First-principles data

arsenopyrite-type RuSbTe (P2_1/c, #14); HSE06; theoretical min. direct gap: 1.58 eV [expt.: band gap 0.5 eV]
orthorhombic Lu2Mo3O12; HSE06; theoretical min. direct gap: 5.55 eV; theoretical band-gap energy (incl. SOC): 5.48 eV
trigonal NdNiBr (P-3m1, #164); HSE06 (remark: 4f levels left out); theoretical min. direct gap: 0.45 eV
TbFeO3 (Pnma); r²SCAN+U (remark: 4f levels left out); theoretical min. direct gap: 2.68 eV
monoclinic KCaBO3 (C2/c, #15); r²SCAN0; theoretical min. direct gap: 6.31 eV; theoretical density: 2.88 g/cm3; formation energy with respect to competing phases: -13 meV/atom
LiInSe2 (Pna21); HSE06; theoretical min. direct gap: 2.65 eV [expt.: band gap 2.86 eV]
monoclinic Rb2Ti4O9 (C2/m, #12); r²SCANh; theoretical min. direct gap: 4.59 eV; theoretical band-gap energy (incl. SOC): 4.51 eV; theoretical density: 4.04 g/cm3; formation energy with respect to competing phases: -8 meV/atom
orthorhombic Ag2SnTe2Se (Cmc2_1, #36); HSE06+D3; theoretical min. direct gap: 0.66 eV; theoretical density: 6.17 g/cm3; formation energy with respect to competing phases: 90 meV/atom
monoclinic Cu2HgSiTe3S (Cm, #8); HSE06; theoretical min. direct gap: 0.89 eV
SrMg2Ga2N4 (Cm); HSE06; theoretical min. direct gap: 2.99 eV
monoclinic Bi3InTa4O16 (P2, #3); HSE06; theoretical min. direct gap: 4.27 eV; theoretical density: 8.82 g/cm3; formation energy with respect to competing phases: 55 meV/atom
tetragonal AgIn2AsTe2 (I-4m2, #119); HSE06; theoretical min. direct gap: 0.52 eV; theoretical band-gap energy (incl. SOC): 0.32 eV
Al2SbP (I-42d); HSE06; theoretical min. direct gap: 1.80 eV; theoretical density: 3.50 g/cm3; formation energy with respect to competing phases: 39 meV/atom
MgAlCrO4 spinel (Imma, #74); HSE06; theoretical min. direct gap: 5.26 eV
trigonal Cd5Se4S (P3m1, #156); HSE06; theoretical min. direct gap: 1.55 eV
rock salt SnTe (Fm-3m, #225); HSE06; theoretical min. direct gap: 0.20 eV [expt.: band gap 0.3 eV (0 K)]
orthorhombic Mg3ZnSe4 (Pmn2_1, #31); HSE06; theoretical min. direct gap: 3.34 eV
trigonal GaGeO3 (P-31m, #162); HSE06; theoretical min. direct gap: 4.00 eV; theoretical density: 5.08 g/cm3; formation energy with respect to competing phases: 33 meV/atom
rhombohedral Cd4ZnS5 (R3m, #160); HSE06+D3; theoretical min. direct gap: 2.28 eV; theoretical band-gap energy (incl. SOC): 2.26 eV; theoretical density: 4.79 g/cm3; formation energy with respect to competing phases: 20 meV/atom
monoclinic Ag2HgSiSe2S2 (C2, #5); HSE06; theoretical min. direct gap: 1.43 eV
monoclinic TlAg(SeO4)2 (C2/m, #12); HSE06; theoretical min. direct gap: 2.18 eV; theoretical density: 5.20 g/cm3; formation energy with respect to competing phases: -1 meV/atom
triclinic Y4Zr3O12 (P-1, #2); HSE06; theoretical min. direct gap: 6.01 eV; theoretical band-gap energy (incl. SOC): 5.87 eV; theoretical density: 5.45 g/cm3; formation energy with respect to competing phases: -14 meV/atom
monoclinic K6Co2O7 (P2_1/c, #14); r²SCAN+U; theoretical min. direct gap: 1.93 eV
spinel Y2MgTe4; HSE06; theoretical min. direct gap: 1.32 eV; theoretical band-gap energy (incl. SOC): 1.01 eV; theoretical density: 4.82 g/cm3; formation energy with respect to competing phases: 10 meV/atom